| Compound | Symmetry | Case | Functional | Remark | Result |
|---|---|---|---|---|---|
| gaseous NO2 | - | name: nitrogen dioxide | binary-encounter-Bethe (BEB) theory on Hartree-Fock orbitals with an ωB97M-V threshold | not checked against measurements | electron-impact ionization rate coefficient (Maxwellian electrons, kT = 2 eV) 2.2e-17 m³/s; electron-impact ionization rate coefficient (Maxwellian electrons, kT = 3 eV) 2.6e-16 m³/s; electron-impact ionization rate coefficient (Maxwellian electrons, kT = 5 eV) 2.4e-15 m³/s |
| corundum (Al2O3) | - | Ge–Y defect pair (Ge_{Al}–Y_{Al}), energetically preferred configuration in each charge state | DD-r²SCAN | not checked against measurements | relaxation volume (charge -1, Fermi level at the valence band top) 24.0 Å³; relaxation volume (charge -1, Fermi level at the conduction band bottom) 16.0 Å³; slope of the formation energy with tensile biaxial strain in the (001) plane (charge -1, Fermi level at the valence band top) -980 meV/%; slope of the formation energy with tensile strain under uniaxial stress along [100] (charge -1, Fermi level at the valence band top, minimum over orientations) -355 meV/%; slope of the formation energy with tensile strain under uniaxial stress along [100] (charge -1, Fermi level at the valence band top, maximum over orientations) -336 meV/% |
| Re | P6_3/mmc | Li dissolved | PBEsol on r²SCAN geometries | the same calculation in r2SCAN missed its lab check on differences between solutes | equilibrium activation energy of diffusion by vacancies, from its most stable site 5.05 eV |
| the reaction Si3H8* → SiH3SiH2* + SiH3* on Ni-terminated δ-Ni2Si(100) (axes b < a < c) precovered with 2.9 CH2CHCH2 per nm² | - | 1.05 nm² cell | optB88-vdW//rev-vdW-DF2 | the same calculation in rev-vdW-DF2 missed its lab check on clean surfaces' barriers; the layer rearranges into a higher form than its reference, and a lower one may exist; an adsorbate has partly split; it may split as it lands | activation barrier from the adsorbed reactant 0.67 eV |